1. lanthanum diselenide [#14], at 300 K: r²SCAN+rVV10 lattice thermal conductivity 2.6 W/(m·K), k<sub>L</sub> (no isotope scattering) 2.6 W/(m·K), lattice thermal conductivity of a polycrystal with 100 nm grains 1.9 W/(m·K), lattice thermal diffusivity α<sub>L</sub> 1.7 mm²/s, ρc_v 1.54 MJ/(m³ K), anharmonic phonon line width in % of frequency (heat-capacity-weighted average) 1.3
2. Zr3NiO [Cmcm], at 600 K: r²SCAN (remark: metallic, and in good metals electrons carry most of the heat; by r2SCAN, their part is 11 W/(m K) at 300 K; the lattice part leaves out scattering by electrons, so may be too high) lattice thermal conductivity (κ<sub>l</sub>) along [100] 4.3 W/(m·K), lattice thermal conductivity along the b axis 2.9 W/(m·K), lattice thermal conductivity κ<sub>l</sub> in the c direction 3.7 W/(m·K)
3. lead hafnate [#55], at 300 K: r²SCAN lattice thermal conductivity (κ<sub>l</sub>) along [100] 1.0 W/(m·K), lattice thermal conductivity along the b axis 1.2 W/(m·K), lattice thermal conductivity κ<sub>l</sub> in the c direction 1.2 W/(m·K)
4. ScAs3O9 [Cc], at 300 K: r²SCAN lattice thermal conductivity 1.9 W/(m·K), k<sub>L</sub> (no isotope scattering) 1.9 W/(m·K), lattice thermal conductivity of a polycrystal with 100 nm grains 1.5 W/(m·K), lattice thermal diffusivity α<sub>L</sub> 0.93 mm²/s, ρc_v 2.01 MJ/(m³ K), anharmonic phonon line width in % of frequency (heat-capacity-weighted average) 2.8
5. Ca2OTe [P4/nmm], at 600 K: r²SCAN lattice thermal conductivity 2.5 W/(m·K), k<sub>L</sub> (no isotope scattering) 2.5 W/(m·K), lattice thermal conductivity of a polycrystal with 100 nm grains 2.1 W/(m·K), lattice thermal diffusivity α<sub>L</sub> 1.4 mm²/s, ρc_v 1.76 MJ/(m³ K), anharmonic phonon line width in % of frequency (heat-capacity-weighted average) 5.2
6. LiCAF [#163], at 300 K: r²SCAN lattice thermal conductivity 4.6 W/(m·K), k<sub>L</sub> (no isotope scattering) 4.6 W/(m·K), lattice thermal conductivity of a polycrystal with 100 nm grains 3.6 W/(m·K), lattice thermal diffusivity α<sub>L</sub> 1.6 mm²/s, ρc_v 2.86 MJ/(m³ K), anharmonic phonon line width in % of frequency (heat-capacity-weighted average) 3.7 [experimental value: thermal conductivity 5.5 W/(m K) (single crystal)]
7. V(SeO<sub>3</sub>)<sub>2</sub> [#14], at 300 K: r²SCAN+U lattice thermal conductivity 4.3 W/(m·K), k<sub>L</sub> (no isotope scattering) 4.3 W/(m·K), lattice thermal conductivity of a polycrystal with 100 nm grains 3.1 W/(m·K), lattice thermal diffusivity α<sub>L</sub> 2.1 mm²/s, ρc_v 2.04 MJ/(m³ K), anharmonic phonon line width in % of frequency (heat-capacity-weighted average) 2.3
8. Rb<sub>2</sub>PtC<sub>2</sub> [#164], at 600 K: r²SCAN lattice thermal conductivity (κ<sub>l</sub>) along [100] 0.67 W/(m·K), lattice thermal conductivity along the b axis 0.67 W/(m·K), lattice thermal conductivity κ<sub>l</sub> in the c direction 7.4 W/(m·K)
9. Cr<sub>2</sub>O(PO<sub>4</sub>) [#15], at 600 K: r²SCAN+U lattice thermal conductivity (κ<sub>l</sub>) along [100] 4.4 W/(m·K), lattice thermal conductivity along the b axis 2.5 W/(m·K), lattice thermal conductivity κ<sub>l</sub> in the c direction 2.9 W/(m·K)
10. Ca<sub>11</sub>Fe<sub>2</sub>N<sub>10</sub> [#8], at 600 K: r²SCAN lattice thermal conductivity (κ<sub>l</sub>) along [100] 2.3 W/(m·K), lattice thermal conductivity along the b axis 1.6 W/(m·K), lattice thermal conductivity κ<sub>l</sub> in the c direction 1.3 W/(m·K)
11. BaMnB2O5 [P21/c], at 600 K: r²SCAN+U lattice thermal conductivity 1.4 W/(m·K), k<sub>L</sub> (no isotope scattering) 1.5 W/(m·K), lattice thermal conductivity of a polycrystal with 100 nm grains 1.3 W/(m·K), lattice thermal diffusivity α<sub>L</sub> 0.53 mm²/s, ρc_v 2.71 MJ/(m³ K), anharmonic phonon line width in % of frequency (heat-capacity-weighted average) 5.6
12. tantalum digermanide [#180], at 600 K: r²SCAN (remark: metallic, and in good metals electrons carry most of the heat; by r2SCAN, their part is 17 W/(m K) at 300 K; the lattice part leaves out scattering by electrons, so may be too high) lattice thermal conductivity 4.3 W/(m·K), k<sub>L</sub> (no isotope scattering) 4.4 W/(m·K), lattice thermal conductivity of a polycrystal with 100 nm grains 3.2 W/(m·K), lattice thermal diffusivity α<sub>L</sub> 1.7 mm²/s, ρc_v 2.55 MJ/(m³ K), anharmonic phonon line width in % of frequency (heat-capacity-weighted average) 1.1
13. LiSr<sub>2</sub>Fe<sub>2</sub>N<sub>3</sub> [#15], at 600 K: r²SCAN lattice thermal conductivity (κ<sub>l</sub>) along [100] 2.9 W/(m·K), lattice thermal conductivity along the b axis 2.6 W/(m·K), lattice thermal conductivity κ<sub>l</sub> in the c direction 2.5 W/(m·K)
14. hexagonal NiSe [P63/mmc], at 300 K: r²SCAN lattice thermal conductivity 5.5 W/(m·K), k<sub>L</sub> (no isotope scattering) 5.7 W/(m·K), lattice thermal conductivity of a polycrystal with 100 nm grains 4.6 W/(m·K), lattice thermal diffusivity α<sub>L</sub> 2.2 mm²/s, ρc_v 2.45 MJ/(m³ K), anharmonic phonon line width in % of frequency (heat-capacity-weighted average) 1.9
15. BaCa3Se4 [P63/mmc], at 300 K: r²SCAN+rVV10 lattice thermal conductivity (κ<sub>l</sub>) along [100] 5.1 W/(m·K), lattice thermal conductivity along the b axis 5.1 W/(m·K), lattice thermal conductivity κ<sub>l</sub> in the c direction 4.0 W/(m·K)
16. MgZn2F6 [P-31m], at 600 K: r²SCAN lattice thermal conductivity 3.1 W/(m·K), k<sub>L</sub> (no isotope scattering) 3.1 W/(m·K), lattice thermal conductivity of a polycrystal with 100 nm grains 2.7 W/(m·K), lattice thermal diffusivity α<sub>L</sub> 0.86 mm²/s, ρc_v 3.58 MJ/(m³ K), anharmonic phonon line width in % of frequency (heat-capacity-weighted average) 6.4
17. NaOsO<sub>3</sub> [#62], at 600 K: r²SCAN lattice thermal conductivity 4.7 W/(m·K), k<sub>L</sub> (no isotope scattering) 4.7 W/(m·K), lattice thermal conductivity of a polycrystal with 100 nm grains 4.0 W/(m·K), lattice thermal diffusivity α<sub>L</sub> 1.3 mm²/s, ρc_v 3.57 MJ/(m³ K), anharmonic phonon line width in % of frequency (heat-capacity-weighted average) 4.1
18. NaScGe2O6 [C2/c], at 600 K: r²SCAN lattice thermal conductivity (κ<sub>l</sub>) along [100] 1.5 W/(m·K), lattice thermal conductivity along the b axis 1.7 W/(m·K), lattice thermal conductivity κ<sub>l</sub> in the c direction 2.3 W/(m·K)
19. gamma-calcium orthogermanate, at 600 K: r²SCAN lattice thermal conductivity 3.6 W/(m·K), k<sub>L</sub> (no isotope scattering) 3.6 W/(m·K), lattice thermal conductivity of a polycrystal with 100 nm grains 2.8 W/(m·K), lattice thermal diffusivity α<sub>L</sub> 1.3 mm²/s, ρc_v 2.66 MJ/(m³ K), anharmonic phonon line width in % of frequency (heat-capacity-weighted average) 3.5
20. FeAs<sub>2</sub>O<sub>6</sub> [#12], at 600 K: r²SCAN+U lattice thermal conductivity (κ<sub>l</sub>) along [100] 9.9 W/(m·K), lattice thermal conductivity along the b axis 9.6 W/(m·K), lattice thermal conductivity κ<sub>l</sub> in the c direction 4.5 W/(m·K)
21. CoFeS2 [Aem2], at 600 K: r²SCAN+rVV10 lattice thermal conductivity (κ<sub>l</sub>) along [100] 5.2 W/(m·K), lattice thermal conductivity along the b axis 5.1 W/(m·K), lattice thermal conductivity κ<sub>l</sub> in the c direction 1.1 W/(m·K)
22. BaCaFeF<sub>7</sub> [#13], at 300 K: r²SCAN+U lattice thermal conductivity 0.96 W/(m·K), k<sub>L</sub> (no isotope scattering) 0.96 W/(m·K), lattice thermal conductivity of a polycrystal with 100 nm grains 0.92 W/(m·K), lattice thermal diffusivity α<sub>L</sub> 0.38 mm²/s, ρc_v 2.54 MJ/(m³ K), anharmonic phonon line width in % of frequency (heat-capacity-weighted average) 6.6
23. Na<sub>6</sub>PbO<sub>5</sub> [#107], at 300 K: r²SCAN lattice thermal conductivity (κ<sub>l</sub>) along [100] 2.8 W/(m·K), lattice thermal conductivity along the b axis 2.8 W/(m·K), lattice thermal conductivity κ<sub>l</sub> in the c direction 2.7 W/(m·K)
24. EuPSe3 [P21/c], at 600 K: r²SCAN+rVV10 lattice thermal conductivity (κ<sub>l</sub>) along [100] 0.59 W/(m·K), lattice thermal conductivity along the b axis 0.63 W/(m·K), lattice thermal conductivity κ<sub>l</sub> in the c direction 0.72 W/(m·K)